{"formula": "amorphous In-Ga oxide (In:Ga = 1:5)", "case": "Ga atom (bonded to 5 O at 1.88 to 2.02 Å), defect-free, quenched sample 4", "xc": "LAK on r2SCAN geometries", "remark": "such values missed their lab check; a learned potential made the glass", "quadrupole coupling C_Q of ⁷¹Ga [MHz]": -7.6}
{"formula": "amorphous mixed oxide of indium, gallium and zinc in the atomic proportions 1:3:6", "case": "Ga atom (with a share of the trapped electrons; neighbours O at 1.90, 1.94 and 1.99 Å; nearest metal Zn at 2.47 Å; 1.79 Å from the defect) at an O vacancy holding one H (charge -1; as H on metal; the missing O was bonded to 1 Ga and 3 Zn; nearest metals Zn at 1.7 Å, Ga at 1.8 Å, Zn at 2.1 Å, Zn at 2.1 Å and Ga at 3.4 Å)", "xc": "LAK on r2SCAN geometries", "remark": "such values missed their lab check; a learned potential made the glass; it may ionize in a larger cell; metals trap two of the electrons, and in HSE06 such forms are almost never as stable as charge +1", "quadrupole coupling C_Q of ⁷¹Ga [MHz]": -24.7, "field-gradient asymmetry η": 0.53}
{"formula": "amorphous In-Ga oxide (In:Ga = 1:1)", "case": "Ga atom (bonded to 4 O; 2.67 Å from the defect) at interstitial H (charge +1; as a hydroxyl; nearest metals Ga at 2.4 Å, Ga at 2.7 Å, In at 2.8 Å, In at 2.8 Å and In at 2.8 Å)", "xc": "HSE06 on r2SCAN geometries", "remark": "such values missed their lab check; a learned potential made the glass", "quadrupole coupling C_Q of ⁷¹Ga [MHz]": 22.8}
{"formula": "amorphous mixed oxide of indium, gallium and zinc in the atomic proportions 4:1:1", "case": "Ga atom (bonded to 5 O; 3.88 Å from the defect) at interstitial H (charge -1; as a hydroxyl; nearest metals Zn at 2.4 Å, In at 2.6 Å, In at 2.7 Å, In at 3.0 Å and In at 3.3 Å)", "xc": "HSE06 on r2SCAN geometries", "remark": "such values missed their lab check; a learned potential made the glass; metals trap two of the electrons, and in HSE06 such forms are almost never as stable as charge +1; includes a lasting rearrangement of the glass; the sign means little, as η is near 1", "quadrupole coupling C_Q of ⁷¹Ga [MHz]": 17.5}
{"formula": "a-InGaZnO4", "case": "Ga atom (bonded to 5 O and 1 H; to 5 O without the defect; 1.90 Å from the defect) at an O vacancy with one H 2.2 Å away (charge -1; as H on metal; the missing O was bonded to 1 In, 1 Ga and 1 Zn; the metals nearest to the vacant site are In at 1.6 Å, Ga at 1.7 Å, Zn at 2.5 Å, Zn at 2.7 Å and Ga at 3.7 Å)", "xc": "HSE06 on r2SCAN geometries", "remark": "such values missed their lab check; a learned potential made the glass; metals trap two of the electrons, and in HSE06 such forms are almost never as stable as charge +1", "quadrupole coupling C_Q of ⁷¹Ga [MHz]": -12.3}
{"formula": "amorphous Ga-Zn-O with Ga:Zn = 2:1", "case": "Ga atom (bonded to 4 O; 3.12 Å from the defect) at an O vacancy with one H 2.3 Å away (charge -1; as H on metal; the missing O was bonded to 2 Ga and 1 Zn; the metals nearest to the vacant site are Zn at 1.2 Å, Ga at 1.7 Å, Ga at 2.5 Å, Ga at 3.0 Å and Ga at 3.1 Å)", "xc": "LAK on r2SCAN geometries", "remark": "such values missed their lab check; a learned potential made the glass; metals trap two of the electrons", "quadrupole coupling C_Q of ⁷¹Ga [MHz]": 16.4}
{"formula": "amorphous mixed oxide of indium, gallium and zinc in the atomic proportions 1:4:1", "case": "Ga atom (bonded to 4 O; 3.34 Å from the defect) at an O vacancy with one H 2.6 Å away (charge -1; as H on metal; the missing O was bonded to 1 In and 2 Ga; the metals nearest to the vacant site are Ga at 1.4 Å, In at 1.9 Å, Ga at 2.1 Å, Zn at 3.1 Å and Ga at 3.4 Å)", "xc": "LAK on r2SCAN geometries", "remark": "such values missed their lab check; a learned potential made the glass; metals trap two of the electrons, and in HSE06 such forms are almost never as stable as charge +1", "quadrupole coupling C_Q of ⁷¹Ga [MHz]": -15.9}
{"formula": "amorphous mixed oxide of indium, gallium and zinc in the atomic proportions 1:3:2", "case": "Ga atom (bonded to 4 O; 3.65 Å from the defect) at interstitial H (charge -1; as a hydroxyl; nearest metals Zn at 2.7 Å, Ga at 2.7 Å, Ga at 2.9 Å, In at 2.9 Å and Ga at 3.2 Å)", "xc": "HSE06 on r2SCAN geometries", "remark": "such values missed their lab check; a learned potential made the glass; metals trap two of the electrons, and in HSE06 such forms are almost never as stable as charge +1", "quadrupole coupling C_Q of ⁷¹Ga [MHz]": 20.5}
{"formula": "amorphous Ga-Zn-O with Ga:Zn = 5:1", "case": "Ga atom (bonded to 4 O; 3.82 Å from the defect) at interstitial H (charge +1; as a hydroxyl; nearest metals Ga at 2.4 Å, Zn at 2.5 Å, Ga at 3.0 Å, Ga at 3.1 Å and Ga at 3.2 Å)", "xc": "r2SCAN", "remark": "such values missed their lab check; a learned potential made the glass; the sign means little, as η is near 1", "quadrupole coupling C_Q of ⁷¹Ga [MHz]": -16.7, "field-gradient asymmetry η": 0.99}
{"formula": "amorphous In-Ga-Zn oxide (In:Ga:Zn = 2:3:1)", "case": "Ga atom (bonded to 4 O; 3.74 Å from the defect) at an O vacancy (charge +2; the missing O was bonded to 1 In and 2 Ga; nearest metals Ga at 2.0 Å, In at 2.0 Å, Ga at 3.0 Å, Ga at 3.1 Å and Ga at 3.5 Å)", "xc": "HSE06 on r2SCAN geometries", "remark": "such values missed their lab check; a learned potential made the glass", "quadrupole coupling C_Q of ⁷¹Ga [MHz]": -19.6}
{"formula": "amorphous Ga2O3", "case": "Ga atom (bonded to 4 O; 3.37 Å from the defect) at an O vacancy holding one H (charge -1; as H on metal; the missing O was bonded to 3 Ga; nearest metals Ga at 1.6 Å, Ga at 1.9 Å, Ga at 2.1 Å, Ga at 3.2 Å and Ga at 3.4 Å)", "xc": "r2SCAN", "remark": "such values missed their lab check; a learned potential made the glass; metals trap two of the electrons; the sign means little, as η is near 1", "quadrupole coupling C_Q of ⁷¹Ga [MHz]": -11.9, "field-gradient asymmetry η": 0.98}
{"formula": "amorphous In-Ga-O with In:Ga = 1:2", "case": "Ga atom (with a share of the trapped electrons; neighbours O at 1.87, 1.96 and 2.21 Å; nearest metal In at 2.68 Å; 1.25 Å from the defect) at an O vacancy (charge 0; the missing O was bonded to 1 In and 2 Ga; nearest metals Ga at 1.2 Å, In at 2.2 Å, Ga at 2.6 Å, Ga at 2.8 Å and Ga at 3.5 Å)", "xc": "r2SCAN", "remark": "such values missed their lab check; a learned potential made the glass", "quadrupole coupling C_Q of ⁷¹Ga [MHz]": 31.2, "field-gradient asymmetry η": 0.34}